Computed values

DFT (PBEsol) predicts that tetragonal Fe-Co-Pt-Ni compound Fe6Co2PtNi (space group P4mm, #99) has an E_form of 0.0 eV atom⁻¹.
PBEsol+D3 gives triclinic C2H7N3S2 (space group P-1, #2) (external pressure of 3 GPa) (remark: doubtful: the cell may not be fully relaxed) an effective mass of electrons of 1.54 m0.
vdW-DF-cx predicts that hexagonal ordered Ti2Sn0.5Si0.5C (space group P-6m2, #187) (+1% strain along [11-20], no Poisson relaxation) has a density of electronic states g(E) within roughly 0.2 eV on either side of the Fermi level of 0.411 states/eV per atom.
AM05 predicts that cubic calcium thallium oxide CaTlO3 (space group Pm-3m, #221) has a computed energy gap of 0.0 eV.
HSE06 hybrid DFT predicts that hexagonal Fe-Ga-Al compound FeGa2Al6 (space group P-62m, #189) has a magnetic moment of 0.1 Bohr magnetons per atom.
DFT (PBEsol) predicts that trigonal ordered TiSe0.5S0.5 (space group P-3m1, #164) has a density of electronic states g(E) within roughly 0.4 eV on either side of the Fermi level of 0.600 states/eV per atom.
HSE06+D3(BJ) predicts that trigonal Hf2VS2Se4 (space group P-3m1, #164) has a magnetic moment of 0.1 Bohr magnetons per atom.
DFT-LDA predicts that BAlN2 (space group Pca21) (-1.5% biaxial strain in the (001) plane) has a hole conductivity effective mass (directional harmonic mean) of 0.641 m0.
rev-vdW-DF2 gives cinnabar-type mercury monoxide (uniaxial strain ∥ [11-20]: +1%) (remark: doubtful) a hole conductivity effective mass (directional harmonic mean) of 1.645 m0.
HSE06 hybrid DFT gives orthorhombic zinc rhodium silicide ZnRhSi2 (space group Pmmn, #59) a density of electronic states g(E) within roughly 0.2 eV on either side of the Fermi level of 0.246 states/eV per atom.
DFT (PBEsol) predicts that monoclinic sodium copper manganese selenide NaCuMnSe2 (space group Cm, #8) (+1.6% biaxial (001) strain at constant perpendicular cell length) (remark: doubtful) has a hole conductivity effective mass (directional harmonic mean) of 0.336 m0.
DFT (PBEsol) predicts that monoclinic Sr-Ni-Pt-In compound Sr4Ni3PtIn4 (space group Pm, #6) has an average volume per atom of 23 Å³ per atom.
DFT (PBEsol) predicts that rock-salt HgSe (space group Fm-3m) (at 3 GPa) has a computed energy gap of 0.0 eV. In the lab, HgSe (F-43m) at ambient pressure shows a band gap of 0.0 eV (zero-gap material).
DFT (PBEsol) gives tetragonal rubidium lanthanum rhenium nitride Rb2LaReN4 (space group I-4, #82) an average volume per atom of 21 Å³ per atom.
r2SCAN meta-GGA predicts that monoclinic ordered InBr0.8I0.2 (space group C2/m, #12) has an average volume per atom of 37 Å³ per atom.
HSE06 hybrid DFT predicts that ScBiSe3 (space group P21/m) has an effective mass of electrons of 0.67 m0.
HSE06 hybrid DFT predicts that tetragonal YPt2B2C (yttrium platinum borocarbide) (space group I4/mmm, #139) (uniaxial strain ∥ [001]: -1%) has a computed energy gap of 0.0 eV. Experimentally, unstrained YPt2B2C (LuNi2B2C type, I4/mmm) has a band gap of 0 eV (a metal, no gap).
DFT (PBEsol) predicts that orthorhombic Hf2N2Se (space group Immm, #71) has a median of the optical transition energies of 4.779 eV, an energy difference ΔE with respect to the P63/mmc phase of 70.36 meV per atom, a hole conductivity effective mass (directional harmonic mean) of 0.279 m0, a Hill shear modulus of 63.26 GPa and a Young's modulus (Voigt–Reuss–Hill average) of 164.5 GPa.
HSE06 hybrid DFT gives Ir2Sn2SeS (space group Pc) an effective mass of electrons of 2.37 m0.
TASK predicts that trigonal ordered PbGe0.25Si1.75 (space group P3m1, #156) (external pressure of 8 GPa) has a density of electronic states g(E) within roughly 0.4 eV on either side of the Fermi level of 0.212 states/eV per atom.
mBJ gives Ag3AsSe3 (space group R3c) a computed energy gap of 1.2 eV.
AM05 gives monoclinic Ru-Cu-Al compound Ru2CuAl6 (space group C2/c, #15) (uniaxial strain ∥ [010]: -1.5%) a computed energy gap of 0.0 eV.
N12 predicts that cubic LaP (lanthanum monophosphide) (space group Pm-3m, #221) (remark: doubtful: the cell is unstable against strain in DFT) has an elastic modulus C11 of 129.8 GPa, an elastic modulus C12 of 52.91 GPa, an elastic modulus C13 of 53.94 GPa, an elastic modulus C33 of 129.9 GPa and an elastic modulus C44 of -3.62 GPa.
HSE06 hybrid DFT gives La2BiTe (space group Cmme) a computed energy gap of 0.0 eV.